DFT results

[r2SCAN-D4//ωB97X-D3(BJ)] the gas-phase protolysis MoBr4 + H2O2 → Mo(OOH)Br3 + HBr (remark: the same calculation in ωB97M-V missed its lab check on transition metals' reaction enthalpies): ΔH_rxn at 298 K = -4.3 kJ mol⁻¹
[r2SCAN-D4//ωB97X-D3(BJ)] gas-phase oxidative addition Ir(EtCp)(CO) + Si2H6 → Ir(EtCp)(SiH3)2(CO) (remark: the same calculation in ωB97M-V missed its lab check on transition metals' reaction enthalpies; strong spin-orbit coupling is left out): ΔH_rxn at 298 K = -335.6 kJ mol⁻¹
[ωB97M-V//ωB97X-D3(BJ)] gas-phase silylation MoH2Cp2 + SiHCl3 → MoH(SiCl3)Cp2 + H2 (remark: not checked against measurements): ΔH_rxn at 298 K = -77.2 kJ mol⁻¹, Gibbs free energy of reaction at 100 °C and 1 bar = -55.2 kJ mol⁻¹, Gibbs free energy of reaction at 200 °C and 1 bar = -49.3 kJ mol⁻¹, Gibbs free energy of reaction at 300 °C and 1 bar = -43.6 kJ mol⁻¹, Gibbs free energy of reaction at 400 °C and 1 bar = -38.1 kJ mol⁻¹
[ωB97M-V//ωB97X-D3(BJ)] protonolysis reaction SiBr₂(NH₂)₂(g) + NH₃(g) → SiBr(NH₂)₃(g) + HBr(g): ΔH_rxn at 298 K = 23.9 kJ mol⁻¹, Gibbs free energy of reaction at 100 °C and 1 bar = 24.6 kJ mol⁻¹, Gibbs free energy of reaction at 200 °C and 1 bar = 24.5 kJ mol⁻¹, Gibbs free energy of reaction at 300 °C and 1 bar = 24.2 kJ mol⁻¹, Gibbs free energy of reaction at 400 °C and 1 bar = 23.7 kJ mol⁻¹
[r2SCAN-D4//ωB97X-D3(BJ)] gas-phase protolysis Co(acac)2 + (CH3)3CNH2 → Co((CH3)3CNH)(acac) + Hacac, Hacac: acetylacetone (enol), acac: acetylacetonate (remark: the same calculation in ωB97M-V missed its lab check on transition metals' reaction enthalpies): ΔH_rxn at 298 K = 137.1 kJ mol⁻¹
[ωB97M-V//ωB97X-D3(BJ)] gas-phase oxidative addition of HI to Pt(CH₃)₂(CO)₂ to form PtH(CH₃)₂I(CO)₂ (remark: this method missed its lab check on transition metals' reaction enthalpies; the path may end in a higher isomer of the product): ΔH_rxn at 298 K = -17.9 kJ mol⁻¹, Gibbs free energy of reaction at 100 °C and 1 bar = 38.1 kJ mol⁻¹, Gibbs free energy of reaction at 200 °C and 1 bar = 53.5 kJ mol⁻¹, Gibbs free energy of reaction at 300 °C and 1 bar = 68.9 kJ mol⁻¹, Gibbs free energy of reaction at 400 °C and 1 bar = 84.2 kJ mol⁻¹
[r2SCAN-D4//ωB97X-D3(BJ)] the gas-phase ligand exchange Sn(C2H5)Cl3 + Zn(C2H5)2 → Sn(C2H5)2Cl2 + Zn(C2H5)Cl (remark: not checked against measurements): ΔH_rxn at 298 K = -77.5 kJ mol⁻¹
[ωB97M-V//ωB97X-D3(BJ)] gas-phase ligand exchange WO2Cl2 + Al(N(CH3)2)3 → WO2(N(CH3)2)Cl + Al(N(CH3)2)2Cl (remark: not checked against measurements): ΔH_rxn at 298 K = -73.7 kJ mol⁻¹, Gibbs free energy of reaction at 100 °C and 1 bar = -81.3 kJ mol⁻¹, Gibbs free energy of reaction at 200 °C and 1 bar = -83.2 kJ mol⁻¹, Gibbs free energy of reaction at 300 °C and 1 bar = -85.0 kJ mol⁻¹, Gibbs free energy of reaction at 400 °C and 1 bar = -86.9 kJ mol⁻¹